DFT-PBEsol run on Pb2GeTe2Se (space group C2/c) finished: Te–neighbour distance averaged over the 6 closest atoms = 3.118 Å, Se–neighbour distance averaged over the 6 closest atoms = 3.010 Å